When SnW$_{3}$O$_{9}$ in P6/mmm is calculated with r2SCAN, from the Fermi surface, the average unscreened plasma frequency is 4.39 eV.